DFT results

When holmium chromate(V) in I4_122 is calculated with r²SCAN+U, the in-plane (ab) hole effective mass is 9.1 m0 and the effective hole mass along the crystallographic c axis is 2.8 m0.
When Co3PdSb8 in P2/m is calculated with r²SCAN, the reflectivity at 450 nm is 56 %, the reflectivity at 550 nm is 54 %, the reflectivity at 633 nm is 52 % and the reflectivity at 650 nm is 52 %.
We ran r²SCAN with spin–orbit coupling on Rb2Zn3SiP4 in C222 and found that its spin splitting of the valence band is 0.00 meV and its SOC-induced conduction-band spin splitting is 0.00 meV.
In experiments on C (phase not stated), the band gap is 5.47 eV (300 K). When 3R graphite (carbon) is calculated with r²SCAN+rVV10, the computed band-gap energy is 0.00 eV.